AlGaAsSb in #26 by DFT (LDA) => frequency of the lowest Γ-point optical mode (negative values denote imaginary frequencies) 45.85 cm⁻¹
indium niobium oxide (InNbO4) in #12 by DFT (r2SCAN) => density ρ 5.273 g/cc, mean nearest-neighbour (NN) spacing 1.911 angstrom, lattice constant a 10.09 angstrom, length of lattice vector b 9.241 angstrom, c 8.008 angstrom, ∠(a, c) of the conventional cell 113.5 °
MoSi4C5 in #156 by MACE-MPA-0 (machine-learned potential) => mean atomic volume 11 Å³ per atom
calcium indium vanadium fluoride (CaInVF6) in #149 by hybrid DFT (HSE06) => magnetic moment per atom 0.2 μB per atom
Cd2Pb2SeSTe2 in #6 by hybrid DFT (HSE06) => theoretical direct gap E_g,dir 0.815 eV
Cu2CaGeTe4 in I-42m by PET-OMat-S+D3(BJ) (machine-learned potential) (remark: without LO-TO splitting) => maximum zone-center phonon frequency (no LO-TO splitting) 233 cm⁻¹
Mg2GeO4 in #164 by DFT (LDA) => orientationally averaged effective hole mass (harmonic average) 5.464 m_0
potassium telluride (K2Te) in #225, [001] axis strained uniaxially by +3% by MN12-SX => theoretical E_gap 2.2 eV
rock-salt BaO, biaxial ε_∥ = -1%, (001) plane by hybrid DFT (HSE06) => theoretical E_gap 3.2 eV [measured: unstrained BaO (rocksalt, Fm-3m): band gap = 4.0 eV]
cesium potassium sodium antimonide (CsKNaSb) in #164, [11-20] axis strained uniaxially by -1.5% by DFT (PBEsol) => frequency of the lowest Γ-point optical mode (negative values denote imaginary frequencies) 35.76 cm⁻¹
Sc-Re-Ni compound ScReNi4 in #216 by HSE03 => average DOS within approximately ±0.2 eV of the Fermi level 0.618 states/eV per atom, degree of spin polarisation around E_F -58.87 %, maximum spin magnetic moment on a single atom 1.818 μ_B
Rb3BrI2 in #164, in the K3BrI2 lattice by PBEsol+D3(BJ) => theoretical E_gap 4.2 eV